DFT results

* AlGa5Te6 (No. 8): r2SCAN+D3(BJ) ρ_calc 5.163 g cm⁻³, average nearest-neighbor distance ⟨dNN⟩ 2.545 angstrom, lattice parameter a 7.077 angstrom, unit-cell edge length b 12.26 angstrom, length of lattice vector c 8.784 angstrom, conventional unit cell angle β 105.6 degrees
* ZrCrAlC (No. 187), (11-20) surface plane, 7.7 Å film: BEEF-vdW (remark: doubtful) DOS near EF (about ±0.2 eV) 0.645 states/eV per atom, spin polarization near EF 9.79 %, maximum site-projected spin moment 1.992 Bohr magnetons
* Ba2Se3 (No. 109), (110) surface plane, 8.6 Å film: HISS+SOC theoretical direct gap Eg,dir 2.812 eV
* ZrAuZn2 (No. 216), (110) surface plane, 4.5 Å film: DFT-PBEsol DOS near EF (about ±0.2 eV) 0.698 states/eV per atom
* CaLa5Au6 (No. 12), neutral v(Au) (next to 6 Au, 2 Ca and 6 La), 24-atom cell: DFT-PBEsol DOS near EF (about ±0.4 eV) 0.918 states/eV per atom
* HgZn4S3Te2 (No. 8), (010) surface plane, 6.1 Å film: HISS VBM depth below vacuum 6.37 eV
* BaNiO3 (No. 186), Ru(Ni), 1 in 6: PBEsol+SOC total magnetic moment per cell 1.989 Bohr magnetons, maximum site-projected spin moment 1.323 Bohr magnetons, maximum on-site orbital magnetic moment (absolute value) 0.101 Bohr magnetons
* Zr4NbC4 (No. 87), Hf(Zr), 1 in 16: N12 (remark: doubtful: it includes the strain energy of another functional's geometry) substitution energy -0.18 eV
* IrPdGe (No. 129), (100) surface plane, 7.7 Å film: DFT-r2SCAN theoretical Eg 0.00 eV
* Ba2TaAs3 (No. 63): SG4 (remark: doubtful: it includes the strain energy of another functional's geometry) E_f -0.90 eV per atom
* Nb2C (Pnma), Ti substituting for Nb (site 2 of 2), 1 in 16: DFT-HSE06 DOS near EF (about ±0.4 eV) 0.319 states/eV per atom
* FeGa5 (No. 140), Pt(Fe), 1 in 8: r2SCAN+rVV10 (remark: doubtful: it includes the strain energy of another functional's geometry) substitution energy -1.55 eV